1. GeIr (space group P2$_1$3, no. 198): PET-MAD-S 1.6 (machine-learned potential) lowest zone-center optical phonon frequency (negative if imaginary) 90.19 1/cm